DFT results

1. F⁻-induced Ge-Ge bond breaking in GeH2(GeH3)-GeH3 (a germanium cluster model) in water, 1 M etchant, +3 explicit H2O, direct reaction, no adduct formed: LC-ωPBE-D3(BJ)/SMD//B3LYP-D4 (remark: this method missed its lab check; ωB97M-V's barriers for Ge and SiGe are far above those from measured etch rates) activation free energy at 25 °C (largest rise from the reactants or any earlier minimum) 171.6 kJ/mol, common logarithm of the transition-state theory (TST) rate per bond per second in 1 molar etchant at 25 °C -17.3
2. polar orthorhombic ZrO2 (space group Pca2_1) with 3.12% of the cations replaced by Mg and 3.12% by W, fully relaxed, single Zr30MgWO64 SQS: r2SCAN+rVV10 effective number of nearest neighbors of Mg 6.3, mean bond length around Mg 2.165 Å, effective number of nearest neighbors of Zr 6.7, mean bond length around Zr 2.142 Å, effective number of nearest neighbors of W 6.3, mean bond length around W 1.969 Å
3. the gas-phase reaction Ti(NiPr2)(OMe)3 → Ti(OMe)3 + NiPr2: a collision-limit estimate on ωB97M-V//PBE0-D3(BJ) (remark: not checked against measurements; unsure, as CCSD(T) disagrees) log10 k∞ (s⁻¹), upper bound, 200 °C -8.8, log10 k∞ (s⁻¹), upper bound, 300 °C -3.5, log10 k∞ (s⁻¹), upper bound, 400 °C 0.3
4. the first transition state in the aqueous cleavage of the In-N bond of In(OH)F(H2O)-NHIn(OH)2(H2O) (a cluster model of InN) by HF2⁻, 3 further explicit waters, etchant at 1 mol/L, a path on which the metal first binds the new group; at this point: In-F forms: B3LYP-D4/C-PCM distance between the central In and the leaving N 2.157 Å, imaginary frequency magnitude 92 cm-1, forming In–F bond distance 2.807 Å, angle between the forming bond and the leaving-group bond 83 degrees
5. S at the coincidence interface of Ir(111) with Ta-terminated WC-type TaN(0001), substituting on the most compressed Ir site, one solute atom per 1.02 nm², matched at 16:13 surface cells, rotated by 13.9°, TaN strained by 2.7% and 2.7%: r2SCAN meta-GGA (remark: not checked against measurements; an idealized interface, with no sites tried inside the TaN) solute segregation energy, referenced to a substitutional site in bulk Ir (negative values favour segregation) -0.42 eV
6. the gas-phase dissociative electron attachment e⁻ + SnHCl2 → SnHCl⁻ + Cl: CCSD(T)//ωB97X-D3(BJ) (remark: not checked against measurements) thermochemical threshold Eth(0 K) 0.97 eV
7. non-crystalline In–Ga–Zn oxide with [In]:[Ga]:[Zn] = 1:1:2, O atom (bonded to 2 In and 2 Zn; 3.36 Å from the defect) at an O vacancy holding one H (charge +1; as H on metal; the missing O was bonded to 1 Ga and 2 Zn; nearest metals Ga at 1.8 Å, Zn at 2.0 Å, Zn at 2.5 Å, Zn at 3.5 Å and Zn at 3.7 Å): HSE06 on r2SCAN geometries (remark: such values missed their lab check; a learned potential made the glass) ¹⁷O NMR quadrupolar coupling parameter C_Q 2.29 MHz
8. (CH3)2NNH2 adsorbed on Mo/N-terminated β-Mo2N(001): detailed balance with unit sticking on r2SCAN+rVV10//rev-vdW-DF2 (remark: the same calculation in rev-vdW-DF2 missed its lab check on binding energies) base-10 logarithm of the desorption rate constant in s⁻¹ at 200 °C -2.6, base-10 logarithm of the desorption rate constant in s⁻¹ at 300 °C 0.9, base-10 logarithm of the desorption rate constant in s⁻¹ at 400 °C 3.4